With PBE, we obtain for Ga₃Al₂N₂As₃ [R3m] (uniaxial strain ∥ [0001]: -2.25%) a cell volume per atom of 18.2 Å³/atom.
Calculations on Pb₅CdS₆ [C2/m] with PBEsol (remark: doubtful) yield an average electron effective mass of 0.20 m₀.